| compound | space group | functional | enthalpy of formation [eV/atom] |
|---|---|---|---|
| Sb$_7$O$_5$F$_{11}$ | C2 | r²SCAN | -2.09 |